TaMoSe4 [Pm], sheet, 2 layers; rVV10; cleaving energy: 0.52 J m⁻²
rhombohedral CoPd2Ni5 [R3m, #160]; r2SCAN; N(E) within ~0.4 eV of EF: 1.127 states/eV per atom; spin polarization around the Fermi energy: -72.42 %; largest atomic spin magnetic moment: 2.057 Bohr magnetons